Relaxed structures from a DFT study of Al on Ga's site near the interface of amorphous Al2O3 on amorphous InGaZnO4

They can include metastable forms and reference structures, such as a clean host or a free molecule. Learned potentials proposed many of the starting structures, and made any amorphous part.

A periodic cell (Al53Ga19In20O158Zn20), relaxed in r2SCAN:
270
Lattice="11 0 0 0 11 0 0 0 25.6374" pbc="T T T"
O 7.578 9.48 0.219
O 0.284 9.917 0.239
Ga 8.299 3.754 0.314
In 2.572 3.947 0.492
Zn 6.941 0.251 0.671
Zn 3.554 0.539 0.679
O 5.711 7.186 0.659
Ga 5.693 5.298 1.078
O 8.967 5.33 1.097
In 3.58 7.511 1.075
O 1.392 7.717 1.13
In 9.415 9.087 1.054
O 5.849 3.224 1.173
In 10.949 6.142 1.171
O 3.839 5.385 1.307
O 3.083 2.201 1.639
O 9.082 2.663 1.609
Zn 10.986 2.89 1.642
O 3.348 9.806 1.585
O 0.407 0.968 1.742
Zn 1.471 9.638 1.843
O 0.93 4.469 2.182
O 5.823 0.282 2.34
O 9.647 7.54 2.537
O 8.804 10.591 2.47
Ga 5.805 2.112 2.572
O 6.392 5.548 2.867
Zn 8.447 5.808 2.961
Ga 10.377 0.296 3.096
O 4.297 7.692 3.087
Ga 2.844 2.02 3.436
Zn 8.858 2.869 3.515
O 0.408 9.722 3.5
In 4.279 9.873 3.481
O 1.054 6.712 3.708
O 7.166 2.076 3.822
O 4.598 2.673 3.89
Zn 4.991 4.684 3.982
Ga 1.337 4.867 3.975
Ga 10.736 7.976 3.977
O 2.905 0.349 4.142
In 7.386 10.912 4.135
O 9.352 4.546 4.262
Zn 2.876 7.114 4.276
In 6.031 7.314 4.294
O 1.632 2.999 4.363
O 10.106 1.459 4.495
O 6.034 9.379 4.45
O 3.206 5.181 4.564
O 7.927 6.886 5.004
Zn 1.609 10.185 5.043
O 2.964 8.828 5.131
Ga 5.713 2.411 5.508
O 6.175 4.218 5.533
O 8.766 10.058 5.493
Zn 0.12 2.945 5.665
O 10.649 8.116 5.777
O 6.587 0.881 5.944
O 0.847 4.902 5.9
In 8.276 4.979 5.971
O 5.056 6.818 6.127
In 2.789 4.04 6.383
In 9.767 0.539 6.508
O 4.138 2.321 6.587
In 8.66 8.229 6.598
Zn 0.283 6.528 6.743
O 0.825 10.74 6.732
In 3.876 8.288 6.941
O 9.712 2.626 7.029
Zn 2.735 0.926 7.106
O 1.488 2.517 7.177
O 4.139 10.393 7.311
Zn 5.646 5.388 7.378
O 9.398 6.295 7.393
O 1.736 7.677 7.614
In 6.354 10.816 7.676
O 7.422 4.428 7.803
O 7.027 8.8 7.797
Ga 0.805 9.29 7.906
O 3.993 4.506 8.027
O 8.433 0.403 8.168
In 8.08 2.548 8.522
O 6.069 1.873 8.646
Ga 4.407 2.714 8.554
O 10.114 9.05 8.645
In 0.24 3.042 8.802
Zn 8.529 5.518 9.035
O 4.188 8.318 9.05
O 3.323 1.169 9.118
Ga 3.868 10.215 9.22
O 5.93 6.107 9.272
O 1.95 9.761 9.349
O 10.941 1.103 9.528
O 9.435 3.809 9.646
Zn 2.251 7.591 9.579
In 6.299 8.143 9.662
O 5.69 10.383 9.81
O 1.696 3.888 10.001
In 9.357 10.924 10.034
Zn 1.641 0.518 10.11
O 8.318 7.074 10.231
Ga 9.988 7.909 10.156
Ga 4.699 5.282 10.345
O 4.543 3.417 10.379
O 0.487 6.922 10.381
Zn 6.102 1.258 10.556
O 8.054 1.51 10.59
O 3.203 6.401 10.76
Ga 2.886 2.997 11.185
O 9.76 9.361 11.354
In 1.212 5.318 11.592
O 2.186 1.39 11.695
In 9.188 2.857 11.718
O 3.378 9.357 11.82
O 5.437 5.93 12.022
Zn 7.54 6.293 11.976
Ga 4.219 7.507 11.974
O 5.896 8.48 11.958
O 5.21 1.217 12.235
O 10.96 3.678 12.247
O 8.115 4.541 12.383
Zn 4.99 10.322 12.395
O 2.844 4.225 12.527
O 10.117 1.069 12.724
Ga 0.936 1.266 13.023
Al 9.791 8.915 13.084
O 8.345 7.794 13.185
Ga 2.255 9.11 13.301
Zn 4.354 4.885 13.425
O 0.476 8.289 13.401
O 3.225 7.353 13.491
O 0.601 5.612 13.63
Ga 5.933 2.033 13.676
O 7.788 2.18 13.746
Ga 6.716 8.442 13.754
O 1.512 10.746 13.896
O 5.877 3.837 14.013
Al 0.065 3.995 14.039
Al 7.754 4.063 14.043
O 6.257 10.194 14.053
O 0.996 2.514 14.322
O 9.498 9.911 14.499
Al 0.64 6.988 14.629
In 9.314 1.049 14.75
O 9.441 3.809 14.822
O 7.473 5.593 15.013
O 3.101 9.235 15.085
O 5.743 7.617 15.198
O 4.129 5.708 15.327
Al 3.637 7.515 15.306
O 5.329 1.454 15.37
O 10.199 7.236 15.596
Al 1.939 10.443 15.638
O 1.968 6.785 15.731
Al 6.191 10.931 15.657
O 3.078 3.409 15.821
Al 5.834 5.701 15.806
Al 9.82 8.988 15.986
Al 1.412 2.523 16.068
O 0.669 4.267 16.077
Al 2.45 5.057 16.07
Al 8.636 6.498 16.051
O 7.844 0.291 16.203
O 2.253 1.002 16.298
O 8.186 8.269 16.328
O 10.532 1.868 16.445
Al 4.603 2.768 16.402
O 0.442 9.684 16.36
Al 9.825 3.572 16.643
O 5.749 4.114 16.765
O 5.525 9.759 16.782
Al 6.515 8.233 16.915
O 8.074 2.797 17.216
O 8.927 5.139 17.18
O 6.669 6.408 17.341
O 3.964 7.667 17.278
Al 7.287 4.31 17.611
O 2.719 10.162 17.685
Al 7.909 1.142 17.756
O 2.525 5.216 17.844
Al 4.184 9.315 17.836
O 4.299 1.941 17.919
Al 2.634 1.056 18.136
O 1.539 2.584 18.052
Al 0.967 9.588 18.076
Al 2.735 6.881 18.322
O 10.316 3.513 18.484
O 1.374 7.951 18.547
O 6.49 0.536 18.631
Al 10.887 1.794 18.64
Al 1.156 4.311 18.626
O 10.197 9.102 18.593
O 6.75 8.51 18.698
O 0.872 0.214 18.828
O 9.325 0.817 18.753
O 0.119 5.75 18.884
Al 7.206 6.794 19.13
Al 9.459 5.047 19.203
O 7.468 4.74 19.318
O 8.943 6.834 19.317
Al 10.697 7.443 19.272
Al 5.123 1.519 19.46
O 4.551 9.349 19.622
Al 9.478 10.31 19.665
Al 6.383 9.974 19.78
O 3.339 0.894 19.878
O 3.458 6.747 19.937
O 1.877 4.249 20.336
O 5.95 6.393 20.331
O 0.447 1.926 20.445
O 5.993 2.805 20.448
O 7.988 10.183 20.512
Al 0.973 0.208 20.719
Al 4.844 7.768 20.732
Al 6.158 4.629 20.776
O 2.066 9.765 20.85
O 5.568 0.356 20.868
O 9.772 4.711 20.937
Al 3.758 10.48 20.939
Al 2.951 5.48 21.049
O 0.109 7.48 21.001
O 10.439 10.39 21.095
Al 1.301 3.007 21.473
O 6.2 8.778 21.453
O 4.381 4.58 21.626
Al 6.598 1.661 21.815
Al 0.059 5.786 21.809
Al 1.665 8.178 21.771
O 3.616 8.243 22.004
Al 7.587 9.616 22.136
O 8.267 2.343 22.25
O 1.83 6.283 22.154
O 7.19 4.861 22.293
Al 8.874 4.197 22.385
O 1.005 0.48 22.536
O 2.698 2.465 22.494
O 0.439 3.981 22.637
O 3.87 10.937 22.755
Al 4.147 3.38 22.912
Al 10.61 10.251 22.878
O 6.98 0.103 23.004
O 9.058 9.082 22.992
O 5.614 2.408 23.123
O 9.787 5.944 23.086
Al 2.475 0.864 23.307
O 0.767 8.863 23.276
O 5.027 6.434 23.607
Al 4.147 7.904 23.631
Al 6.583 5.757 23.707
Al 5.348 10.826 23.742
Al 9.281 7.466 23.763
Al 8.709 1.73 23.872
O 10.001 0.537 24.192
O 9.315 3.546 24.205
O 7.582 7.164 24.193
O 5.362 9.12 24.25
Al 0.101 3.941 24.332
O 4.06 3.48 24.681
O 2.831 8.046 24.763
O 2.153 0.542 24.968
Al 5.715 2.649 25.017
Al 1.048 8.396 25.012
O 6.696 4.604 25.094
O 5.197 0.814 25.225
O 7.505 1.953 25.179
O 0.994 5.156 25.216
O 10.268 7.667 25.23
Al 6.562 8.22 25.202
O 0.587 2.583 25.346
Al 0.447 0.749 25.507

A periodic cell (Al53Ga19In20O158Zn20, charge +1, net moment 1 μB), relaxed in HSE06:
270
Lattice="11 0 0 0 11 0 0 0 25.6374" pbc="T T T"
O 7.568 9.466 0.228
O 0.257 9.913 0.237
Ga 8.302 3.757 0.304
In 2.584 3.956 0.497
O 5.69 7.2 0.644
Zn 6.911 0.234 0.653
Zn 3.533 0.556 0.67
In 9.401 9.077 1.044
Ga 5.685 5.315 1.062
O 8.981 5.329 1.081
In 10.953 6.134 1.144
In 3.572 7.522 1.066
O 1.388 7.716 1.123
O 5.84 3.231 1.169
O 3.834 5.401 1.298
O 9.084 2.685 1.613
Zn 10.995 2.896 1.621
O 3.334 9.835 1.609
O 0.397 0.964 1.731
O 3.068 2.213 1.655
Zn 1.456 9.649 1.822
O 0.925 4.484 2.194
O 5.833 0.3 2.345
O 9.667 7.541 2.518
O 8.808 10.573 2.479
Ga 5.81 2.124 2.566
O 6.379 5.576 2.853
Zn 8.447 5.81 2.93
Ga 10.373 0.295 3.082
O 4.283 7.714 3.075
Ga 2.857 2.025 3.452
Zn 8.865 2.869 3.515
O 0.42 9.734 3.501
In 4.259 9.89 3.487
O 1.071 6.714 3.738
O 7.16 2.092 3.829
O 4.612 2.683 3.892
Ga 10.757 7.983 3.945
Zn 4.999 4.689 3.97
Ga 1.36 4.874 3.982
In 7.371 10.919 4.105
O 2.924 0.373 4.205
O 9.333 4.557 4.258
Zn 2.887 7.123 4.276
In 6.014 7.34 4.261
O 1.65 3.017 4.367
O 6.019 9.397 4.423
O 10.123 1.461 4.487
O 3.226 5.188 4.596
O 7.898 6.905 4.968
O 2.968 8.835 5.144
Zn 1.6 10.18 5.059
Ga 5.761 2.436 5.484
O 6.191 4.249 5.534
O 8.738 10.077 5.472
Zn 0.181 2.946 5.684
O 10.627 8.132 5.742
O 6.615 0.904 5.942
O 0.887 4.916 5.93
In 8.277 5.025 5.941
O 5.076 6.855 6.117
In 2.832 4.084 6.417
In 9.775 0.531 6.457
In 8.639 8.231 6.507
O 4.207 2.39 6.611
Zn 0.286 6.565 6.718
O 0.799 10.733 6.752
In 3.888 8.308 6.931
Zn 2.833 0.955 7.08
O 9.814 2.588 7.066
O 1.576 2.536 7.198
Zn 5.697 5.405 7.336
O 9.387 6.342 7.348
O 4.197 10.405 7.293
O 1.727 7.717 7.627
In 6.422 10.834 7.658
O 7.497 4.432 7.781
O 7.093 8.834 7.779
Ga 0.813 9.325 7.963
O 4.052 4.543 8.082
O 8.499 0.424 8.152
In 8.149 2.564 8.495
Ga 4.479 2.71 8.558
O 6.148 1.89 8.66
In 0.286 3.01 8.791
O 10.183 9.084 8.816
Zn 8.601 5.578 9.005
O 4.242 8.322 9.023
O 3.4 1.168 9.111
O 6.011 6.13 9.245
Ga 3.932 10.216 9.185
O 2.022 9.783 9.355
O 9.488 3.831 9.642
Zn 2.232 7.61 9.573
In 6.358 8.162 9.609
O 0.02 1.16 9.682
O 5.75 10.374 9.785
O 1.683 3.879 10.046
In 9.458 10.892 9.984
Zn 1.748 0.537 10.135
Ga 4.667 5.298 10.18
O 8.369 7.114 10.3
O 4.568 3.435 10.366
O 0.503 6.896 10.437
Ga 10.046 7.965 10.388
Zn 6.208 1.23 10.542
O 8.157 1.475 10.579
O 3.214 6.409 10.7
Ga 2.949 3.03 11.188
O 9.949 9.48 11.481
In 1.212 5.281 11.586
O 2.299 1.414 11.736
In 9.192 2.87 11.655
Zn 7.389 6.139 11.834
O 3.431 9.36 11.799
O 5.405 5.881 11.915
Ga 4.261 7.49 11.886
O 5.927 8.472 11.938
O 5.311 1.205 12.214
O 0.018 3.375 12.347
Zn 5.053 10.324 12.334
O 8.175 4.502 12.379
O 2.827 4.244 12.544
O 10.223 0.776 12.806
Ga 0.927 1.523 12.924
Al 10.635 9.948 13.127
Ga 2.396 9.063 13.303
Zn 4.382 4.902 13.405
O 8 7.352 13.374
O 0.633 8.363 13.383
O 0.418 5.592 13.509
O 3.406 7.364 13.482
Ga 5.977 2.013 13.682
O 7.843 2.151 13.735
Ga 6.524 8.388 13.801
O 1.313 10.696 13.784
O 5.915 3.821 13.96
Al 7.769 4.052 14.035
Al 0.058 3.982 14.14
O 6.207 10.152 14.088
O 0.998 2.497 14.402
Al 0.587 6.985 14.507
O 9.531 9.943 14.509
In 9.272 1.058 14.857
O 9.412 3.8 14.86
O 7.448 5.609 14.998
O 3.067 9.254 15.073
O 4.122 5.669 15.339
Al 3.623 7.49 15.325
O 5.678 7.595 15.286
O 5.327 1.453 15.36
O 10.181 7.196 15.527
O 1.942 6.729 15.574
Al 1.847 10.421 15.593
Al 6.148 10.913 15.687
O 3.066 3.389 15.86
Al 5.811 5.697 15.852
Al 9.809 8.926 15.903
O 0.654 4.273 16.029
Al 8.635 6.476 16.044
Al 1.412 2.513 16.122
Al 2.436 5.046 16.06
O 7.791 0.29 16.232
O 2.203 0.954 16.284
O 8.185 8.24 16.325
Al 4.592 2.747 16.421
O 0.411 9.633 16.36
O 10.501 1.87 16.471
Al 9.787 3.558 16.683
O 5.754 4.09 16.761
O 5.504 9.73 16.81
Al 6.525 8.223 16.952
O 8.902 5.128 17.18
O 8.06 2.785 17.251
O 3.881 7.652 17.27
O 6.653 6.388 17.366
Al 7.274 4.3 17.639
O 2.692 10.139 17.707
Al 7.878 1.129 17.795
O 2.467 5.225 17.827
O 4.276 1.898 17.918
Al 4.151 9.288 17.851
O 1.523 2.573 18.046
Al 2.608 1.008 18.142
Al 0.938 9.568 18.086
Al 2.701 6.866 18.359
O 10.311 3.513 18.494
O 1.344 7.93 18.555
O 10.195 9.093 18.641
O 6.463 0.519 18.652
Al 10.87 1.784 18.659
Al 1.142 4.302 18.659
O 6.742 8.487 18.72
O 0.853 0.208 18.825
O 9.309 0.81 18.766
O 0.105 5.736 18.928
Al 9.447 5.04 19.239
Al 7.196 6.772 19.157
O 7.457 4.729 19.339
O 8.93 6.816 19.331
Al 10.678 7.436 19.302
Al 5.091 1.491 19.476
O 4.536 9.324 19.628
Al 9.465 10.306 19.683
Al 6.362 9.954 19.803
O 3.319 0.865 19.883
O 3.454 6.723 19.948
O 1.888 4.232 20.343
O 5.938 6.376 20.349
O 0.45 1.922 20.443
O 5.964 2.791 20.453
O 7.971 10.179 20.518
Al 0.961 0.201 20.724
Al 4.837 7.754 20.745
Al 6.136 4.613 20.8
O 5.545 0.34 20.882
O 2.04 9.751 20.853
O 9.758 4.693 20.96
O 0.088 7.469 21.027
Al 3.735 10.45 20.95
Al 2.944 5.47 21.072
O 10.421 10.404 21.109
Al 1.301 2.995 21.482
O 6.192 8.773 21.45
O 4.37 4.57 21.65
Al 6.583 1.652 21.817
Al 0.048 5.774 21.824
Al 1.642 8.171 21.782
O 3.603 8.25 22.001
Al 7.577 9.614 22.141
O 1.819 6.282 22.156
O 8.244 2.344 22.254
O 7.171 4.853 22.308
Al 8.852 4.193 22.402
O 0.991 0.482 22.535
O 2.69 2.453 22.506
O 0.45 3.984 22.637
O 3.85 10.927 22.758
Al 4.138 3.361 22.923
Al 10.596 10.251 22.883
O 6.975 0.103 23.003
O 9.047 9.078 22.993
O 5.597 2.384 23.13
O 9.777 5.933 23.098
Al 2.459 0.852 23.308
O 0.755 8.866 23.28
O 5.027 6.462 23.601
Al 4.14 7.926 23.63
Al 6.571 5.766 23.712
Al 5.336 10.843 23.729
Al 9.277 7.463 23.759
Al 8.692 1.726 23.868
O 9.984 0.534 24.186
O 9.31 3.539 24.199
O 7.577 7.167 24.189
O 5.36 9.137 24.239
Al 0.099 3.928 24.326
O 4.059 3.477 24.688
O 2.827 8.063 24.767
O 2.132 0.532 24.966
Al 5.711 2.646 25.022
Al 1.037 8.402 25.012
O 6.692 4.62 25.103
O 5.188 0.812 25.226
O 7.497 1.961 25.179
O 1 5.125 25.223
O 10.266 7.663 25.224
Al 6.55 8.223 25.186
O 0.569 2.569 25.336
Al 0.426 0.745 25.497

A periodic cell (Al53Ga19In20O158Zn20), relaxed in HSE06:
270
Lattice="11 0 0 0 11 0 0 0 25.6374" pbc="T T T"
O 7.571 9.463 0.22
O 0.257 9.914 0.242
Ga 8.301 3.758 0.3
In 2.583 3.954 0.489
Zn 6.895 0.226 0.628
Zn 3.528 0.55 0.657
O 5.7 7.204 0.65
In 9.402 9.069 1.044
Ga 5.688 5.317 1.06
O 8.984 5.328 1.085
In 10.955 6.133 1.136
In 3.576 7.521 1.055
O 1.387 7.713 1.111
O 5.842 3.224 1.166
O 3.836 5.402 1.281
O 3.064 2.209 1.64
O 9.078 2.686 1.611
Zn 10.989 2.894 1.615
O 3.341 9.819 1.586
O 0.395 0.964 1.729
Zn 1.464 9.638 1.822
O 0.925 4.478 2.189
O 5.833 0.284 2.324
O 9.68 7.532 2.519
O 8.831 10.551 2.494
Ga 5.828 2.106 2.558
O 6.386 5.563 2.852
Zn 8.458 5.795 2.942
Ga 10.395 0.28 3.092
O 4.296 7.706 3.067
Ga 2.869 2.011 3.439
Zn 8.871 2.85 3.521
O 0.441 9.719 3.508
In 4.284 9.877 3.462
O 1.096 6.709 3.723
O 7.175 2.053 3.821
O 4.626 2.658 3.882
Ga 10.774 7.967 3.949
Zn 5.023 4.663 3.984
Ga 1.375 4.867 3.975
In 7.401 10.896 4.12
O 2.927 0.344 4.155
O 9.334 4.537 4.266
Zn 2.909 7.111 4.281
In 6.027 7.322 4.266
O 1.669 3.005 4.364
O 6.044 9.378 4.4
O 10.138 1.444 4.496
O 3.242 5.173 4.578
O 7.913 6.885 4.977
Zn 1.634 10.161 5.065
O 3.004 8.822 5.15
Ga 5.762 2.396 5.489
O 6.211 4.204 5.53
O 8.766 10.057 5.496
Zn 0.183 2.936 5.679
O 10.643 8.095 5.744
O 6.624 0.865 5.944
O 0.895 4.903 5.913
In 8.286 5.005 5.959
O 5.097 6.834 6.12
In 2.838 4.038 6.389
In 9.807 0.512 6.485
In 8.665 8.207 6.533
O 4.203 2.328 6.588
Zn 0.303 6.541 6.742
O 0.834 10.704 6.761
In 3.916 8.291 6.946
Zn 2.83 0.926 7.122
O 9.808 2.581 7.062
O 1.566 2.514 7.192
O 4.216 10.382 7.321
Zn 5.693 5.391 7.369
O 9.399 6.315 7.374
O 1.759 7.695 7.638
In 6.441 10.802 7.672
O 7.492 4.421 7.791
O 7.118 8.797 7.807
O 4.056 4.496 8.02
Ga 0.849 9.301 7.991
O 8.511 0.409 8.163
In 8.153 2.553 8.506
Ga 4.494 2.707 8.544
O 6.155 1.871 8.654
In 0.286 3.011 8.795
O 10.206 9.068 8.811
Zn 8.566 5.575 9.049
O 4.28 8.295 9.031
O 3.424 1.164 9.121
Ga 3.965 10.185 9.221
O 6.047 6.099 9.276
O 2.057 9.769 9.375
O 0.043 1.13 9.622
O 9.487 3.822 9.649
Zn 2.319 7.57 9.586
In 6.405 8.131 9.666
O 5.789 10.347 9.79
O 1.7 3.885 10.021
In 9.469 10.898 10.001
Zn 1.764 0.529 10.129
Ga 4.793 5.282 10.334
O 4.598 3.427 10.364
O 0.559 6.907 10.426
O 8.415 7.096 10.362
Ga 10.085 7.96 10.395
Zn 6.21 1.212 10.542
O 8.161 1.481 10.579
O 3.3 6.393 10.743
Ga 2.96 3.03 11.161
O 9.97 9.488 11.47
In 1.248 5.289 11.575
O 2.291 1.427 11.72
In 9.171 2.887 11.678
O 3.516 9.345 11.796
O 5.471 5.869 12.027
Ga 4.338 7.469 11.963
O 6.038 8.413 11.98
Zn 7.548 6.252 12.101
O 5.319 1.107 12.206
O 0.018 3.402 12.315
O 8.083 4.447 12.42
Zn 5.176 10.225 12.378
O 2.834 4.23 12.527
O 10.217 0.793 12.771
Ga 0.917 1.543 12.904
Al 10.639 9.966 13.119
O 0.663 8.397 13.33
Ga 2.427 9.094 13.274
Zn 4.373 4.851 13.449
O 0.434 5.617 13.481
O 3.377 7.379 13.491
Ga 5.932 1.894 13.7
O 8.111 7.236 13.722
O 7.803 2.087 13.789
O 1.316 10.723 13.761
O 5.813 3.677 13.934
Ga 6.72 8.345 13.911
Al 0.042 4.008 14.109
Al 7.656 3.95 14.072
O 6.269 10.105 14.139
O 0.955 2.505 14.389
Al 0.612 7.028 14.463
O 9.55 9.979 14.516
O 9.392 3.842 14.8
In 9.28 1.068 14.887
O 3.062 9.287 15.063
O 7.26 5.321 15.194
O 4.054 5.662 15.329
Al 3.61 7.512 15.323
O 5.645 7.57 15.325
O 5.291 1.394 15.4
O 10.211 7.243 15.464
Al 8.58 6.514 15.564
O 1.923 6.764 15.576
Al 1.823 10.439 15.568
Al 6.168 10.888 15.73
O 3.024 3.39 15.859
Al 9.788 8.922 15.904
O 0.628 4.305 15.989
Al 2.393 5.062 16.048
Al 5.684 5.699 15.962
Al 1.371 2.533 16.113
O 7.801 0.31 16.27
O 2.145 0.965 16.285
O 8.141 8.222 16.255
O 0.398 9.65 16.349
Al 4.552 2.74 16.428
O 10.475 1.935 16.476
Al 9.761 3.671 16.64
O 5.503 9.715 16.84
O 5.636 4.089 16.864
Al 6.519 8.191 16.967
O 8.914 5.268 17.073
O 8.04 2.877 17.187
O 3.827 7.67 17.266
Al 7.28 4.448 17.509
O 6.513 6.391 17.455
O 2.673 10.163 17.723
Al 7.855 1.232 17.785
O 2.42 5.248 17.816
Al 4.125 9.298 17.843
O 4.221 1.879 17.919
O 1.493 2.603 18.041
Al 2.567 1.024 18.139
Al 0.913 9.597 18.071
Al 2.653 6.887 18.351
O 10.291 3.58 18.462
O 6.45 0.578 18.642
Al 10.838 1.838 18.625
O 1.308 7.965 18.566
O 10.159 9.136 18.623
Al 1.113 4.329 18.668
O 6.762 8.514 18.73
O 0.817 0.238 18.808
O 9.276 0.886 18.768
O 0.106 5.774 18.992
Al 9.42 5.087 19.209
Al 7.189 6.784 19.158
O 7.468 4.761 19.282
Al 10.642 7.479 19.309
O 8.917 6.854 19.378
Al 5.064 1.521 19.466
O 4.528 9.344 19.62
Al 9.446 10.366 19.661
Al 6.356 9.988 19.776
O 3.268 0.895 19.905
O 3.445 6.739 19.927
O 1.895 4.236 20.336
O 0.426 1.954 20.425
O 5.955 2.812 20.449
O 5.94 6.395 20.369
O 7.956 10.233 20.51
Al 0.955 0.233 20.698
Al 4.832 7.774 20.727
Al 6.152 4.629 20.762
O 5.52 0.364 20.867
O 9.739 4.703 20.94
O 2.027 9.768 20.851
Al 3.72 10.472 20.936
O 0.058 7.519 21.038
Al 2.94 5.484 21.053
O 10.409 10.437 21.089
O 6.18 8.8 21.447
Al 1.295 3.006 21.471
O 4.365 4.592 21.646
Al 6.574 1.667 21.802
Al 0.024 5.796 21.779
Al 1.629 8.188 21.768
O 3.595 8.245 21.993
O 1.796 6.294 22.122
Al 7.572 9.633 22.12
O 8.24 2.349 22.246
O 7.17 4.854 22.296
Al 8.853 4.199 22.384
O 0.982 0.509 22.517
O 2.683 2.471 22.508
O 0.43 3.986 22.623
O 3.838 10.932 22.752
Al 4.137 3.379 22.911
Al 10.592 10.268 22.859
O 6.964 0.115 22.993
O 9.04 9.092 22.976
O 5.593 2.395 23.123
O 9.773 5.943 23.081
Al 2.45 0.865 23.296
O 0.754 8.892 23.277
O 5.029 6.47 23.624
Al 4.136 7.931 23.62
Al 6.572 5.767 23.699
Al 9.275 7.475 23.738
Al 5.328 10.845 23.712
Al 8.687 1.732 23.858
O 9.98 0.539 24.179
O 9.304 3.545 24.196
O 7.579 7.17 24.177
O 5.353 9.143 24.238
Al 0.095 3.93 24.312
O 4.06 3.484 24.681
O 2.822 8.064 24.757
O 2.124 0.534 24.954
Al 5.707 2.648 25.012
Al 1.033 8.411 25.002
O 6.693 4.624 25.1
O 5.18 0.814 25.211
O 7.493 1.96 25.171
O 0.999 5.122 25.216
O 10.262 7.668 25.211
Al 6.547 8.22 25.174
O 0.561 2.57 25.33
Al 0.421 0.745 25.493
